First-principles data

Crystal, Symmetry, Case, Method, Remark, Surface formation energy [J m⁻²]
Zr21S8(130) slab, I4/m, -, r2SCAN, -, 1.62
Ag2I3Cl(001) slab, P-1, -, r2SCAN+rVV10, -, 0.19
CuAsTe, Pbcn, (100) surface, r2SCAN, -, 0.32
anti-K2NiF4-type Ba4Sb2O(103) slab, -, -, r2SCAN, -, 0.53
AuRh3Mg4(001) slab, I4/mmm, -, r2SCAN, -, 1.59
SrAuIn3, I4mm, (112) surface, r2SCAN, -, 0.62
NiAs-type CrSe(20-23) slab, P6_3/mmc, -, r2SCAN, -, 0.55
WSi(211) slab, P2_13, -, r2SCAN, -, 2.63
AlTa6Sb(111) slab, Pm-3, -, PBEsol, -, 2.15
B4C(10-1) slab, Cm, -, r2SCAN, may be polar, 3.49
A-site-ordered perovskite V4Cu3AgO12(321) slab, -, -, r2SCAN, perhaps lowered by a distortion, 0.78
MnFeCo2, P4/mmm, (221) surface, r2SCAN, -, 2.71
tetragonal YSi2(105) slab, -, -, r2SCAN, -, 0.56
SnRhSm(10-10) slab, P-62m, -, r2SCAN, -, 1.32
V2Ca3O8(201) slab, C2/m, -, r2SCAN, -, 0.71
hexagonal GaNiMn(10-12) slab, P6_3/mmc, -, r2SCAN, -, 1.56
Ga12AuY4(211) slab, Im-3m, -, r2SCAN, -, 1.08
β-NiMn(210) slab, -, -, r2SCAN, -, 2.19
C12TeF10(111) slab, P2_1, -, r2SCAN+D4, -, 0.12
Mg3Rb2H8(100) slab, C2/m, -, r2SCAN, -, 0.27
WC-type MoC(11-20) slab, -, -, r2SCAN, -, 3.57
BeRe2(312) slab, I4/mcm, -, r2SCAN, -, 3.78
WC-type MoP(10-11) slab, -, -, r2SCAN, -, 2.11
Co3CdN, Pm-3m, (110) surface, r2SCAN, -, 1.72
Ho6NiSe5, C2/m, "(010) surface, no spin", r2SCAN, -, 0.85
Co2CaGe2(105) slab, I4/mmm, -, r2SCAN, -, 1.25
CaPbAl4O8, Imm2, (100) surface, r2SCAN, -, 1.36
Ni4ThDy(111) slab, F-43m, non-spin-polarized, r2SCAN, -, 1.54
Cs3AuPb4, Pmmn, (120) surface, r2SCAN, perhaps lowered by a distortion, 0.20
Li2HgGeSe4, I-42m, (001) surface, r2SCAN, -, 0.38
Mg2O5S(201) slab, C2/m, -, r2SCAN, -, 0.62
Ga4V2Hf(110) slab, I4/mmm, -, r2SCAN, -, 1.83